{"compound": "Hf2Sn", "space_group": "I4/mmm", "method": "rev-vdW-DF2", "remark": "doubtful: it includes the strain energy of another functional's geometry", "E_form [eV/atom]": -0.32}
{"compound": "Mg2OS", "space_group": "I-42d", "method": "MACE-MPA-0+D3(BJ) (machine-learned potential)", "E_form [eV/atom]": -2.08}
{"compound": "GeO2", "space_group": "Cc", "expt.": "GeO2 (phase not stated): formation enthalpy = -580 kJ/mol, or -2 eV/atom (298 K)", "method": "MACE-MPA-0+D3(BJ) (machine-learned potential)", "E_form [eV/atom]": -1.80}
{"compound": "Sr2Mg2ZnCu3Si4", "space_group": "Cm", "method": "AM05", "remark": "doubtful: it includes the strain energy of another functional's geometry", "E_form [eV/atom]": -0.29}